Within PBEsol, Sc2TeSe [R3m, no. 160] (ordered R3m structure with 55% unlike-atom pairs) is found to have a cell volume per atom of 22 A^3/atom. Within HISS, Co2Te [Cmcm, no. 63] is found to have a theoretical electronic band gap of 0.0 eV. Au2CdGeSe3Te [Cm, no. 8] was studied in LDA, where its theoretical electronic band gap equals 0.0 eV. ScPt2Cd [Fm-3m, no. 225] was studied in WC, where its theoretical electronic band gap equals 0.0 eV.